Calculated properties

We ran HSE on Hf on Si's site near the interface of HfO2 on Si(001) (0.4 Å into the amorphous HfO2 from interface 2, the lower (001) face of Si against HfO2, at a site bonded to 2 O + 2 Si) (remark: one site in one model) and found that its M_tot (spin) for charge state -1 is 1 μB, its shortest interatomic distance from the Hf atom to a bonded neighbour, O, charge state -1 is 1.855 angstrom, its IAO partial charge on Hf (charge state -1) is 1.07 e and its largest local magnetic moment by Hirshfeld analysis, on Hf, charge state -1 is 0.43 μB.
When N_O-F complex near the a-SiO2/a-InGaZnO4 interface (3.0 Å into the a-InGaZnO4 from interface 1) is calculated with HSE (remark: one site in one model; its depth differs with its charge), the M_tot (spin) for charge state +1 is 1 μB and the largest local magnetic moment by Hirshfeld analysis, on N, charge state +1 is 0.71 μB.
We ran HSE on a Ge vacancy near the interface of SiO2 on Ge(001) (4.9 Å into the Ge from interface 1, at a site bonded to 4 Ge) (remark: one site in one model) and found that its M_tot (spin) for charge state -3 is 1 μB, its closest Ge–Ge distance across the vacancy at charge -3 is 3.04 angstrom and its largest local magnetic moment by Hirshfeld analysis, on Ge, charge state -3 is 0.24 μB.
We ran HSE on oxygen on the arsenic site near the Al2O3/In0.5Ga0.5As(001) interface (As-terminated In0.5Ga0.5As) (4.4 Å into the In0.5Ga0.5As from interface 1, the upper As-terminated (001) face of In0.5Ga0.5As against Al2O3, site bonded to 2 Ga + 2 In) (remark: one site in one model) and found that its M_tot (spin) for charge state 0 is 1 μB, its shortest interatomic distance from the O atom to a bonded neighbour, Ga, charge state 0 is 1.945 angstrom, its IAO partial charge on O (charge state 0) is -0.76 e and its largest local magnetic moment by Hirshfeld analysis, on Ga, charge state 0 is 0.32 μB.
We ran HSE on a C dangling bond (backed by three C, a C on a Si site of the top layer) with added SH near the interface of SiO2 on the polar faces of 4H-SiC (model 4) (1.1 Å into the 4H-SiC from interface 1, the Si face, (0001), of 4H-SiC against SiO2) (remark: one site in one model; the passivant also bonds to other atoms; its rebonding leaves an atom further out short of a bond; its depth differs with its charge) and found that its M_tot (spin) for charge state +2 is 0.00 μB.
When substitutional In on an Al site near the amorphous Al2O3/amorphous In3GaZn2O8 interface (4-coordinated site (all O) in amorphous Al2O3, 2.0 Å away from interface 2) is calculated with HSE (remark: one site in one model), the M_tot (spin) for charge state 0 is 0.00 μB, the shortest interatomic distance from the In atom to a bonded neighbour, O, charge state 0 is 2.026 angstrom and the IAO partial charge on In (charge state 0) is 1.27 e.
We ran HSE on an O dangling bond (backed by one Ge) with Cl in place of the O near the interface of GeO2 on Ge(001) (5.0 Å into the a-GeO2 from interface 2) (remark: one site in one model) and found that its M_tot (spin) for charge state 0 is 0.00 μB, its shortest interatomic distance from the Cl atom to a bonded neighbour, Ge, charge state 0 is 2.098 angstrom and its IAO partial charge on Cl (charge state 0) is -0.24 e.
We ran HSE06+D3(BJ) on the H interstitial near the amorphous SiO2/monolayer MoS2 interface (0.4 Å into monolayer MoS2 from interface 1, bonded to 1 O in charge state +1 and to 1 H in charge state -1) (remark: one site in one model) and found that its M_tot (spin) for charge state 0 is 1 μB, its shortest interatomic distance from the H atom to a bonded neighbour, S, charge state 0 is 1.377 angstrom, its IAO partial charge on H (charge state 0) is 0.10 e and its largest local magnetic moment by Hirshfeld analysis, on Mo, charge state 0 is 0.68 μB.
We ran HSE on a vacant O site near the interface of the Hf0.5Zr0.5O2/SiO2 stack on the (001) face of Si (1.7 Å from interface 2 (first SiO2/Hf0.5Zr0.5O2 interface), on the a-Hf0.5Zr0.5O2 side, 3 Hf in the site's coordination shell) (remark: one site in one model) and found that its M_tot (spin) for charge state 0 is 0.00 μB and its closest Hf–Hf distance across the vacancy at charge 0 is 3.15 angstrom.
When O interstitial near the Al2O3–Si(001) interface (0.6 Å into the Si from interface 2, the lower (001) face of Si against Al2O3, bonded to 2 Si at charge 0, bonded to 2 Al at charge -2) is calculated with HSE (remark: one site in one model; its depth differs with its charge), the M_tot (spin) for charge state -2 is 0.00 μB, the shortest interatomic distance from the O atom to a bonded neighbour, Al, charge state -2 is 1.717 angstrom and the IAO partial charge on O (charge state -2) is -0.99 e.
We ran HSE on an O dangling bond (backed by one Si) with added H near the interface of SiO2 on Si(001) under 1.5% biaxial compression (5.4 Å into the a-SiO2 from interface 1) (remark: one site in one model) and found that its M_tot (spin) for charge state 0 is 0.00 μB.
When an O-vacancy defect close to the Al2O3-on-GaAs(001) interface (GaAs termination: Ga) (0.1 Å into the amorphous Al2O3 from interface 2, the lower cation-terminated (001) face of GaAs against Al2O3, at a site bonded to 1 Al + 2 Ga) is calculated with HSE (remark: one site in one model), the M_tot (spin) for charge state +2 is 0.00 μB and the minimum Al-Ga distance across the vacancy (q = +2) is 3.46 angstrom.